With ωB97X-D3(BJ), we obtain for gaseous BaF⁺ (singlet, cation of: barium monofluoride) a Hirshfeld charge on the Ba atom of 1.40 e and a Hirshfeld charge on the F atom of -0.40 e.